Calculated properties

ωB97M-V//ωB97X-D3(BJ) gives gaseous SiH3Me (name: methylsilane) an E(cation, optimized) − E(cation, neutral geometry) of -1.16 eV.

DFT (PBEsol) predicts that a random distribution of zirconium vacancies in ZrN (space group Fm-3m) (5.8 per 100 lattice sites, or 12% of the Zr sites) has a density of 6.73 g/cm^3 and a relative volume difference from the pristine crystal with the same number of sites (uncertain by 0.5 percentage points or more) of -1.1 %.